ωB97X-D3(BJ) predicts that the metathesis reaction InCl3 + BH3 → InHCl2 + BH2Cl in the gas phase has a 298 K reaction entropy at 1 bar of 22.1 J/(mol K) and a ZPE correction to ΔH_rxn of -0.1 kJ/mol.
LC-ωPBE-D3(BJ)/SMD//B3LYP-D4 predicts that aqueous-phase HCl attack cleaving the Zr–N linkage of the Zr(OH)3-NH2 cluster representing an oxidized zirconium nitride surface (3 additional explicit water molecules, 1 M preassociated etchant, incoming ligand binds to the metal first) (remark: this method missed its lab check; the metal has fewer neighbors than in many solids, so may react far more easily than its film; the metal may hold too few waters; ωB97M-V's barriers on metals are below measured ones) has an activation free energy at 25 °C (largest rise from the reactants or any earlier minimum) of 57.9 kJ/mol and a log10 of the Eyring rate constant per bond (s⁻¹) at 25 °C and 1 M preassociated etchant of 2.6.
r²SCAN+rVV10 predicts that Sn(NMe2)4 adsorbed on bare RuAl(110) (coverage 1.00 per nm², reacted: split into SnC6H18N3 (on Al and Ru) and C2H6N (on Al and Ru), 1 Sn-N bond opened) (remark: this method missed its lab check; other products may be lower) has a reactive adsorption energy from the gas (negative if exothermic) of -4.27 eV.
B2GP-PLYP-D3(BJ)//ωB97X-D3(BJ) gives the SiH3⁺ + Bi(SiH3)2 + 2e⁻ fragmentation channel of gas-phase Bi(SiH3)3 under electron impact (remark: not checked against measurements) a thermochemical threshold at 0 K of 10.33 eV.
ωB97M-V//ωB97X-D3(BJ) predicts that gaseous RhF2 (name: rhodium difluoride) has a Rh(4d) character of the hole left by vertical ionisation of 53 %, a Rh(5s) character of the hole left by vertical ionisation of 23 %, a F(2p) character of the hole left by vertical ionisation of 20 %, a fraction of the orbital vacated by vertical ionization not spanned by the occupied free-atom shells of 4 % and an rms radius of the orbital vacated by ionization without geometry relaxation of 1.3 Å.
ωB97X-D3(BJ) gives the product complex of the gas-phase silylation MoO2(acac)2 + SiH4 → MoO2(SiH3)(acac) + Hacac (singlet; Hacac: acetylacetone (enol), acac: acetylacetonate) a S − S(separated reactants) at 298 K and 1 bar of -130.5 J/(mol K) and a total Hirshfeld charge of the reactant 1 fragment of -0.02 e.
transition-state theory on ωB97M-V//r²SCAN+rVV10 predicts that the reaction [C6H6N]* + Mo(MeCp)(CO)2(NO) → [C6H6N]Mo(MeCp)(CO)(NO)* + CO (Mo(MeCp)(CO)2(NO) = dicarbonyl(methylcyclopentadienyl)(nitrosyl)molybdenum) at a full inhibitor layer of aniline (bound by aniline + OH* → C6H6N* + H2O; 4.5 per nm²), less one molecule per cell, on amorphous Al2O3 with 7.2 OH per nm² (1.11 nm² cell, gas at 10 Pa) (remark: not checked against measurements; an unconfirmed saddle; one patch of a glass that a learned potential made; the slab has a lower form; with estimated vibrations) has an activation energy of the reaction from the adsorbed state, from the local Arrhenius slope at 250 °C of 1.79 eV, a decadic logarithm of the rate coefficient in s⁻¹ for reaction out of the adsorbed state at 250 °C of -5.9, a log10(k_rev/s⁻¹) at 250 °C of 0.8 and a log10 of the probability of reaction per gas-surface collision at 250 °C of -18.0.
HSE06 on r²SCAN geometries predicts that an O atom (bonded to 2 In, 1 Ga and 1 Zn; 3.96 Å from the defect) at interstitial H (charge -1; as a hydroxyl; nearest metals In at 2.4 Å, In at 2.5 Å, In at 2.9 Å, Ga at 2.9 Å and Ga at 3.3 Å) in amorphous phase of In-Ga-Zn-O with 3:1:1 cation stoichiometry (remark: such values missed their lab check; a learned potential made the glass; metals trap two of the electrons, and in HSE06 such forms are almost never as stable as charge +1; the sign means little, as η is near 1) has a ¹⁷O NMR quadrupolar coupling parameter C_Q of -1.28 MHz.
HSE06-D3(BJ)//r²SCAN+rVV10 predicts that (cyclopentadienyl)tris(dimethylamido)hafnium adsorbed on a full inhibitor layer of butanethiol (bound by BuSH + OH* → C4H9S* + H2O; 3.3 per nm²) on amorphous HfO2 with 6.7×10¹⁴ OH/cm² (simulation cell cross-section 1.19 nm²) (remark: not checked against measurements; one patch of a glass that a learned potential made) has an adsorption energy of the intact molecule, negative when bound of -0.88 eV.
transition-state theory on r²SCAN+rVV10 (no better than guessing on published processes) predicts that the initial uptake of MoCl5 after the inhibitor benzenethiol (100 Pa; a full layer wherever it stays) on bare Mo(110) versus amorphous Si3N4 with 4.3 NH2 and 4.3 NH per nm² (precursor at 10 Pa) (remark: this method missed its lab check on sticking probabilities; first steps on ideal surfaces, not a film's selectivity; one patch of a glass that a learned potential made; the slab has a lower form; this approach missed its lab check on selectivity; uptake on Mo(110) may be too high; uptake on Si3N4 may be too high) has a log10(R_Mo(110)/R_Si3N4) for uptake at 250 °C of 0.0 and a log10(R_Mo(110)/R_Si3N4) for uptake at 400 °C of 0.1.
HSE06 ΔSCF on r²SCAN+rVV10 geometries predicts that an F atom (in F4S, which has no bond to the surface; bonded to S; F-S 1.68 Å; one of 2 alike) of reacted SF6 (split into F4S (with no bond to the surface) and 2 × F (on Si)) on Si(100)-(2×1), with one H on each dimer atom (coverage 0.85 per nm²) (remark: not checked against measurements; other products may be lower; less sure, as electrons probably drifted into a level that the hole pulls down) has a ΔBE(F 1s) vs. F bonded to S in SF6(g) of -4.43 eV.
r²SCAN+rVV10//rev-vdW-DF2 gives the reaction HCO* → CO* + H* on Ni/Si-terminated NiSi(010) (axes b < a < c) (remark: the same calculation in rev-vdW-DF2 missed its lab check) an E_a from the adsorbed reactant of 1.23 eV.
r²SCAN-D4//ωB97X-D3(BJ) predicts that electron-impact ion-pair formation from gas-phase MnO2Cl giving rearranged MnOCl⁺ and O⁻ (remark: not checked against measurements; a ground state's spin is unsure) has a thermochemical threshold at 0 K of 13.36 eV.
HSE06 hybrid DFT gives wurtzite-type AlN with scandium on 50% of the cation sites, filling adjoining basal planes sequentially (fully relaxed Al24Sc24N48 supercell) (remark: this method missed its lab check) a calculated energy band gap (counting any defect levels) of 4.45 eV.
transition-state theory on rev-vdW-DF2//r²SCAN+rVV10 (no better than guessing on published processes) gives the initial uptake of methylsilane with no inhibitor on bare Si(100), with buckled dimers (p(2×2)) versus methylated amorphous SiO2 (a model of SiOCH), with 2.8 Si-CH3 and 1.4 OH per nm² (precursor partial pressure 10 Pa) (remark: this method missed its lab check on sticking probabilities; first steps on ideal surfaces, not a film's selectivity; one patch of a glass that a learned potential made; the limits are for a further step that takes 1 s or no time; the slab may have a lower form; this approach missed its lab check on selectivity; uptake on bare Si may be too low) a lower bound on log10 of the uptake rate on bare silicon relative to SiOCH at 600 °C of 6.4 and a log₁₀ of the bare Si to SiOCH uptake-rate ratio at 600 °C (upper limit) of 8.0.
HSE06 on r²SCAN geometries gives an H atom (of a hydroxyl; nearest O at 0.986 and 2.76 Å; its O has In at 2.15 Å (which has 5 O), In at 2.17 Å (6 O), In at 2.35 Å (5 O)) at interstitial H (charge -1; as a hydroxyl; nearest metals In at 2.4 Å, In at 2.5 Å, In at 2.6 Å, In at 2.7 Å and In at 2.9 Å) in amorphous phase of In-Ga-Zn-O with 10:1:1 cation stoichiometry (remark: such values missed their lab check, which had only other elements; a learned potential made the glass; the structure isn't a minimum in HSE06; it may ionize in a larger cell; metals trap two of the electrons, and in HSE06 such forms are almost never as stable as charge +1; includes a lasting rearrangement of the glass) a quadrupolar coupling C_Q(²H) of 0.238 MHz and an EFG tensor asymmetry of 0.07.
rev-vdW-DF2 predicts that the reaction of Ir(CH2CHCH2)3 vapor with 9 equiv of HCOOH gas yielding solid iridium, 18 equiv of CO gas and 33/2 equiv of H2 gas (remark: this method missed its lab check, putting depositions too far uphill) has a reaction energy without zero-point or thermal corrections of 21.06 eV, a Gibbs reaction energy at 200 °C, all gases at 1 bar each of 0.87 eV, a Gibbs reaction energy at 300 °C, all gases at 1 bar each of -2.47 eV and a Gibbs reaction energy at 400 °C, all gases at 1 bar each of -5.85 eV.
HSE06 ΔSCF on r²SCAN+rVV10 geometries gives a Zr atom (in C6H18N3O3Zr; bonded to 3 N, and to 2 O of the surface) of the adsorbed product of the step O-Zr(NMe2)3* + O3 → O-Zr(NMe2)2(NMeCH2-OOOH)* (earlier: Zr(NMe2)4 binds at O-H and loses NMe2 as HNMe2) on hydroxylated monoclinic ZrO2 (-111) facet with 4.5 μ-OH groups per nm² (0.75 nm⁻² coverage) (remark: its lab check passed, but had no case like this; the product may have lower forms; less sure for a transition metal in a compound) a Zr 3d5/2 relative binding energy (substrate line set to zero) of -0.71 eV.
r2SCAN meta-GGA predicts that an O atom (neighbours Ga at 1.85 Å (which has 4 O), Ga at 1.88 Å (5 O), Zn at 1.94 Å (4 O)) in non-crystalline InGaZnO4 formed by cooling at 3 kelvin per picosecond (quenched structure 1, no defects) (remark: not checked against measurements; a learned potential made the glass) has an O 1s XPS binding energy shift (initial-state approximation) referenced to the mean of all O sites in the defect-free film of 0.39 eV.
r²SCAN+rVV10 predicts that free-standing wz-GaN(11-20) (bulk space group P6_3mc, thickness of 5 cation layers) (pristine surface) (remark: this method missed its lab check) has a Δd_1,2/d_bulk (cation layers counted from the surface, average of both surfaces) of -15.5 % and a Δd_2,3/d_bulk (cation layers counted from the surface, average of both surfaces) of 2.9 %.
PBE0-D3(BJ)/SMD//B3LYP-D4 with 12 explicit outer waters predicts that [SiF2(OH)2(H2O)] = [SiF2(OH)3]⁻ + H⁺ in aqueous solution (remark: the same calculation in ωB97M-V/SMD missed its lab check; the method's mean absolute error on like measurements is 2.2 log units) has a −log K_a at 25 °C of 2.2.
r²SCAN+rVV10 gives SiBr4 on H-precovered Ru(0001) at one monolayer, H in fcc hollows (molecularly adsorbed at 0.99 per nm²) (remark: not checked against measurements) an E_ad (negative values indicate attraction to the surface) of -0.53 eV.
transition-state theory on r²SCAN+rVV10 gives the reaction Hf(NMe2)4 → C8H23HfN4* + H* (by C-H scission, on the surface's metal atoms; Hf(NMe2)4 = tetrakis(dimethylamido)hafnium) at a full inhibitor layer of aniline (bound by aniline → C6H6N* + ½ H2; 4.5 per nm²) on TiN(100) (clean surface) (cell footprint 1.78 nm², gas pressure set to 10 Pa) (remark: not checked against measurements; from a constrained structure, not a true saddle; with estimated vibrations) a log10 of the probability of reaction per gas-surface collision at 250 °C of -37.9.
RPBE//rev-vdW-DF2 gives the dissociation step *AlH(CH3)2Cl → *AlH(CH3)Cl + *CH3 on the Al-terminated (001) facet of theta-phase CuAl2 (remark: an adsorbate has partly split) an E_a from the adsorbed reactant of 0.48 eV.